Computed values

germanium dangling bond with two Si back-bonds and one Ge back-bond near the SiO2/Si0.25Ge0.75(001) interface, Si0.25Ge0.75 relaxed, 0.9 Å into the Si0.25Ge0.75 from interface 1, total charge 0, reaction: among the atoms of Ge• + HCl, a step that breaks Cl-H and forms Ge-H and Si-Cl / HISS (remark: one path at one site in one model; only one step of a longer route, starting from an intermediate; not checked against measurements) / relative energy of the initial state (zero: separated neutral dangling bond and HCl gas molecule) 0.29 eV